DFT results

Compound & Space group & System & Functional & Remark & Result \\
\hline
AlBP2 & Pm & [001] axis strained by +1%, remaining dimensions unchanged & PBE & - & electron effective mass 0.37 mₑ \\
ScBi2AlO6 & R3 & - & PBE & doubtful & reciprocal of the direction-averaged inverse hole effective mass 1.971 mₑ \\
CuIn2Sn2 & C2/c & - & PBEsol & - & minimum first-shell coordination distance d_min of Sn 2.694 Å; maximum distance from Sn to its first-shell neighbors 2.733 Å \\
Hf4TiCN4 & R3m & - & TPSS & - & calculated electronic band gap 0.00 eV \\
TiMo5N6 & C2/m & - & PET-OMAD-S (machine-learned potential) & - & arithmetic mean of the Voigt and Reuss shear moduli 202.6 GPa; polycrystalline Young's modulus (Hill) 504.7 GPa; Poisson's ratio (Hill) 0.246; isotropic aggregate V_P 8.309 km/s; polycrystalline shear wave velocity 4.825 km/s; θ_D from elastic constants 746.7 K \\
H2NiO2 & P-3m1 & +1.5% biaxial strain in the (0001) plane, other dimensions held & vdW-DF-C09 & - & magnetic moment per atom 0.40 μB/atom \\
ZnHgSeTe & Pmm2 & +1% biaxial strain in the (100) plane, other dimensions held & PBE+D3 & - & total energy per atom referenced to zero strain 1.598 meV/atom; half-trace of the in-plane stress tensor (compression negative) 1.098 GPa \\
AlB3N4 & R3m & external pressure of 3 GPa & LAK & - & electron effective mass 0.48 mₑ \\
PbSnBr4 & P4/nmm & - & rVV10 & - & enthalpy of formation -0.99 eV atom⁻¹ \\
HfTiN & Cmmm & under uniaxial strain of -1.5% in the [100] direction & PBEsol & - & cell volume per atom 13.4 Å^3/atom \\
AgSbF2Br2 & P4mm & (001) in-plane biaxial strain of +0.5% & PBE+D3(BJ) & - & a-axis lattice constant 3.896 Å; c-axis length 8.403 Å; density ρ 5.563 g/cm³; average nearest-neighbour interatomic distance 2.484 Å; minimum first-shell coordination distance d_min of Sb 2.171 Å; maximum distance from Sb to its first-shell neighbors 2.171 Å \\
CdCu2O3 & P3m1 & - & PET-OMat-S (machine-learned potential) & without LO-TO splitting & highest phonon wavenumber at q = 0 (without LO–TO splitting) 473 cm⁻¹ \\
La2NiSnO6 & P21/c & - & r2SCAN & - & largest local magnetic moment (spin contribution) 1.661 Bohr magnetons \\
Rb2GeSe3 & C2/m & - & LDA & - & calculated electronic band gap 1.33 eV \\
Ca2STe & P-6m2 & - & LDA & without LO-TO splitting & highest phonon wavenumber at q = 0 (without LO–TO splitting) 261 cm⁻¹ \\
Y3Sc2InN6 & P2/m & - & r2SCAN & - & density ρ 5.752 g/cm³; average nearest-neighbour interatomic distance 2.329 Å; a-axis lattice constant 5.811 Å; unit-cell parameter b 3.362 Å; c-axis length 8.209 Å; conventional unit-cell parameter β 90.14 degrees \\